PtSe2Cl2 (C2/m) by r2SCAN+rVV10 -> electron effective mass at 8° from the c axis 0.90 m_0, electron mass parallel to the b-axis 0.95 m_0, effective electron mass at 8° to the a* axis 3.5 m_0
Cs5AtCl4 (No. 87) by r2SCAN+rVV10 -> formation enthalpy -2.13 eV/atom
C20H18N4 (No. 2) by HSE06 -> theoretical energy gap 2.80 eV
C7H5KO5S (P-1) by HSE06 -> theoretical direct band gap 4.70 eV, theoretical fundamental gap including spin–orbit effects 4.63 eV